1. single-silanol-terminated (101) surface of α-cristobalite SiO2 with a hydroxyl density of 4.9 nm⁻², etch step (*O)3Si(NH2) + HCl(g) → (*O)3SiCl + NH3(g) (HCl replacing NH2), 1.63 nm² slab model: HSE06-D3(BJ)//r²SCAN+rVV10 (remark: r2SCAN+rVV10 missed its lab check on barriers; a higher saddle may lie on the way; the saddle covers only a later part of the step) activation energy from the adsorbed state 0.79 eV
2. H/Ge(110) at a coverage of one H on every top-layer Ge atom, etch step (*Ge)(*GeH)Ge(OH)2 + H2O(g) + H2O(g) → (*Ge)Ge(OH)3 + *GeH2 + H2O(g) (H2O breaking the Ge-Ge chain bond, with a second H2O as the proton's relay; once the site has reacted with 1 H2O), 1.36 nm² slab model: RPBE//r²SCAN+rVV10 (remark: r2SCAN+rVV10 missed its lab check on barriers; a higher saddle may lie on the way; the saddle covers only a later part of the step) activation energy from the adsorbed state 2.14 eV, transition-state energy relative to the separated reactants 1.77 eV